atomic N adsorbed on Ir(111) precovered with 2.5 Me-amd per nm², 1.61 nm² cell, Me-amd: N,N'-dimethylacetamidinate by rev-vdW-DF2 → Bader net charge Q_ads -0.80 e, work function shift upon adsorption -0.01 eV, highest-frequency harmonic mode of the adsorbate 531 1/cm